crystal & space group & lab value & functional & remark & a-axis length [angstrom] & lattice constant c [angstrom] \\
\hline
edgarite (Nb3FeS6) & P6322 & a = 5.761, c = 12.201 Å & r2SCAN & doubtful: the cell may not be fully relaxed & 5.770 & 11.76 \\